Computed values

| Formula | Space group | Functional | Result |
|---|---|---|---|
| tetragonal Co₄Ni | P4/mmm | r2SCAN meta-GGA | incompressibility 208 GPa |
| hexagonal cesium vanadium trichloride | P6₃/mmc | HSE06 hybrid DFT | net magnetization 0.00 Bohr magnetons per atom |